r2SCAN+rVV10 predicts that NaNbMo3Se6S2 (P63/mmc) has a formation energy from the elements of -0.9 eV per atom.